{"compound": "intermetallic Ta7Cr6", "system": "thin film exposing the (10-11) face, ~8 Å thick, outermost Cr replaced by Fe", "method": "r2SCAN", "remark": "doubtful", "net spin moment [μB per atom]": 0.28}